First-principles data

formula  symmetry  case  method  remark  result
ZrSnPtS6  P3m1  +0.75% shear strain between [11-20] and [1-100]  HSE06+D3(BJ)  -  computed Eg 1.02 eV
Zr2HfS3Se3  P3m1, #156  -  rVV10  -  hole conductivity effective mass (directional harmonic mean) 0.357 m_e; arithmetic mean of the Voigt and Reuss shear moduli 23.48 GPa; modulus of elasticity (Hill average) 58.26 GPa; elastic constant C11 120.4 GPa; elastic constant C12 26.37 GPa
Pb3Ge5  Amm2, #38  lattice fixed to that of Sn3Ge5  PET-OMat-S (machine-learned potential)  without LO-TO splitting  maximum zone-center phonon frequency (no LO-TO splitting) 244 1/cm
MgSe  R3m  +1% uniaxial strain along [1-100]  r2SCAN  -  static dielectric constant ε0 6.7
ZrTi2C  Cmmm  -  OFR2  -  volume per atom 15.7 Å³ per atom
PbAgBaNaSe4  I-4, #82  -  PBEsol  without LO-TO splitting  maximum zone-center phonon frequency (no LO-TO splitting) 200 1/cm
As2Te5  Fdd2, #43  -  r2SCAN  doubtful: it relaxed to a cell whose proportions differ from the given one's by over 8%  computed min. direct gap 1.264 eV
SnZrBa2O6  Fm-3m, #225  -  HSE06  -  wavenumber of the lowest-lying optical phonon at the Brillouin zone centre (negative if imaginary) 76.62 1/cm
ordered In0.5Al2.5N2As  R3, #146  -  LDA  -  hole conductivity effective mass (directional harmonic mean) 0.571 m_e
VTlBa2O6  I4/m, #87  -  r2SCAN  doubtful  bulk modulus K 145 GPa
Ni3Ta  Pm-3n, #223  -  PBEsol  -  heat of formation -0.29 eV per atom
Al2GaAgCa  I4mm, #107  -  HSE06  -  bulk modulus K 69 GPa